With a mean-field microkinetic model on r²SCAN+rVV10//rev-vdW-DF2 (worse than guessing on published processes), we obtain for thermal atomic layer deposition of ZrSi2 on Si-terminated ZrSi2(021) (cell setting c < a < b) using ZrF4 followed by SiCl4 and then H2 (doses: 10 Pa for 2 s then 100 Pa for 10 s then 100 Pa for 10 s, with 5 s purges) (remark: this model missed its lab check; some by-products' volatility is assumed; no growth of ZrSi2, with solid ZrF4 favoured; that may be false, as this functional puts deposition too far uphill) a net Si loading per cycle at T = 100 °C of 0.00 atoms/nm² and a net Zr loading per cycle at T = 100 °C of 0.00 atoms/nm².

Calculations on thermal ALD of Ti5Si3 on Si/Ti-terminated Ti5Si3(0001) from Ti(N(CH3)2)2Cl2, then Si2H6 (doses: 10 Pa for 2 s then 100 Pa for 10 s, with 5 s purges) with a mean-field microkinetic model on rev-vdW-DF2 (worse than guessing on published processes) (remark: this model missed its lab check; growth from the precursor alone may be false; the model has no sink for the precursor's carbon, so any that stays limits growth; no growth of Ti5Si3, with solid TiC favoured; that may be false, as this functional puts deposition too far uphill) yield a net Si loading per cycle at T = 100 °C of 0.00 atoms/nm² and a net Ti loading per cycle at T = 100 °C of 0.00 atoms/nm².

With a mean-field microkinetic model on RPBE//rev-vdW-DF2 (worse than guessing on published processes), we obtain for thermal ALD TiSi2 (substrate: C49-TiSi2(021) with a < c < b, termination: Si, pulse order: TiF4, Si3H8) (doses: 10 Pa for 2 s then 100 Pa for 10 s, with 5 s purges) (remark: this model missed its lab check; some by-products' volatility is assumed; no growth of TiSi2; that may be false, as this functional puts deposition too far uphill) a net Si loading per cycle at T = 100 °C of 0.00 atoms/nm², a net Ti loading per cycle at T = 100 °C of 0.00 atoms/nm², a net Si loading per cycle at T = 200 °C of 0.00 atoms/nm², a net Ti loading per cycle at T = 200 °C of 0.00 atoms/nm², a net Si loading per cycle at T = 300 °C of 0.00 atoms/nm² and a net Ti loading per cycle at T = 300 °C of 0.00 atoms/nm².